{"formula": "In2AlGaSb2As2", "sg": "Pc", "case": "2 + 2 superlattice", "xc": "PET-OMAD-S (machine-learned potential)", "G_Hill [GPa]": 25.07, "Hill Young's modulus EH [GPa]": 64.68}
{"formula": "CuCoAs₂P₂", "sg": "P1", "case": "(4,4) superlattice", "xc": "GGA-PBE", "calculated density [g cm⁻³]": 5.729, "mean NN distance [angstrom]": 2.275, "cell parameter a [angstrom]": 3.496, "b [angstrom]": 4.999, "c-axis length [angstrom]": 11.29, "avg. distance from As to its 4 NNs [angstrom]": 2.404}
{"formula": "Co₈RuPd", "sg": "P2/m", "case": "(1,1) superlattice", "xc": "MACE-MPA-0 (machine-learned potential)", "E_f [eV per atom]": 0.10}
{"formula": "SiSn", "sg": "P-6m2", "xc": "GFN1-xTB (tight binding)", "volume [Å^3/atom]": 27.3}
{"formula": "Ga₄Ba", "sg": "I4/mmm", "xc": "GGA-PBEsol", "average DOS within approximately ±0.4 eV of the Fermi level [states/eV per atom]": 0.275}
{"formula": "CdZn3Se2Te2", "sg": "P3m1", "xc": "LDA", "E_f [eV per atom]": -0.44}
{"formula": "GaAlY₄N₆", "sg": "P3̄m1", "case": "(1,1) superlattice", "xc": "GGA-PBE", "electron effective mass m* [mₑ]": 0.31}
{"formula": "InAlAsBi", "sg": "Pmm2", "xc": "PET-MAD-S 1.6 (machine-learned potential)", "volume [Å^3/atom]": 30.0}